DFT results

AuAgCl6 in P312 was studied in r2SCAN50 (remark: doubtful), where its calculated smallest direct gap equals 3.205 eV. Cl2 H1 Na1 in Pnnm (uniaxially strained by +3% along [010]) was studied in GW (G₀W₀@PBEsol), where its calculated smallest direct gap equals 8.240 eV. Al2 Mg3 P4 in C2/c was studied in HSE06, where its calculated smallest direct gap equals 2.203 eV and its median ħω of optical transitions equals 5.351 eV. C<sub>3</sub>H<sub>6</sub>WN<sub>2</sub>O<sub>6</sub> in P2<sub>1</sub>/m was studied in GW (G₀W₀@r2SCAN), where its calculated smallest direct gap equals 6.387 eV.